Calculated properties

With PET-OMat-S (machine-learned potential), we obtain for Cs2TaCl6 (P-3m1) a compression modulus of 9 GPa.